DFT results

We ran DFT (r2SCAN) on the oxygen vacancy near the interface between amorphous Al2O3 and ZnO(11-20) (0.5 Å from interface 1 on the ZnO side, at a site with 1 Al and 3 Zn nearest neighbours) (remark: one site in one model; one charge is only metastable; the same calculation in HSE06 missed its lab check) and found that its defect transition level (+2/+1) above E_V of ZnO is 1.36 eV.